According to r2SCAN on HSE06 geometries, a zinc substitutional on aluminum neighboring hydrogen in an interstitial position in α-aluminum oxide (charge -1, spin 1/2, about C3 symmetry, nucleus: Al with 6 O at 1.88 to 1.97 Å and 1 H at 1.95 Å, 1.95 Å from the atom with the most spin) (remark: this charge is never the stable one; the isotropic part lacks core polarization) has an isotropic ²⁷Al HFCC of -25.8 MHz and a b(²⁷Al) = (A∥ − A_iso)/2 of 2.36 MHz.
At the r2SCAN on HSE06 geometries level, an aluminum substitutional on magnesium neighboring a nitrogen substitutional on oxygen in magnesia (charge +1, spin 1/2, about C2v symmetry, nucleus: Al with 5 O at 1.95 to 1.99 Å and 1 N at 1.98 Å, part of the defect, 1.98 Å from the atom with the most spin) (remark: the isotropic part lacks core polarization) shows an isotropic ²⁷Al HFCC of -26.1 MHz and a b(²⁷Al) = (A∥ − A_iso)/2 of 0.48 MHz.